Computed values

| Formula | System | Functional | Remark | Result |
|---|---|---|---|---|
| Ir(C2H4)* dissociation into Ir* and C2H4* on I-precovered Ir(111) (3.9 I/nm²) | periodic surface cell of 1.03 square nanometres | rev-vdW-DF2 | this method missed its lab check on clean surfaces' barriers; DFT didn't follow the whole path | activation barrier from the adsorbed reactant 1.24 eV; reverse activation barrier from the separately adsorbed products 0.73 eV |
| O vacancy in the vicinity of the a-In3GaZn2O8/a-HfO2 interface | a-In3GaZn2O8 side, 1.7 Å from interface 1, local coordination 1 Ga + 2 In + 1 Zn | HSE | one site in one model; a metastable level; the glass itself may hold the carrier; a nearby site is lower; a lower state of another sort isn't counted; a lower structure may be missing; this method missed its lab check; includes rebonding | vertical level above valence band of amorphous In3GaZn2O8 (charge +1 to +2) 0.33 eV; relaxation energy after the vertical transition (charge +1 to +2) 1.91 eV; mass-weighted displacement ΔQ between the charge states (+2/+1) 12.6 amu^½ Å |
| an isolated pair of neutral Cr and Br atoms | lowest electronic state found, classical scattering by the repulsive part of the potential, by centre-of-mass energy | scalar-relativistic LDA | not checked against measurements | momentum-transfer cross section (at 100 eV) 3.86 Å²; momentum-transfer cross section (at 300 eV) 2.38 Å²; momentum-transfer cross section (at 1000 eV) 1.24 Å²; momentum-transfer cross section (at 3000 eV) 0.611 Å² |
| the aqueous equilibrium [RuF4(H2O)2]⁻ ⇌ [RuF4(OH)(H2O)]²⁻ + H⁺ | - | PBE0-D3(BJ)/SMD//B3LYP-D4 with no outer waters and a literature proton hydration energy | the same calculation in ωB97M-V/SMD missed its lab check; the method's mean absolute error on like measurements is 4.1 log units | pKa at 25 °C 12.6 |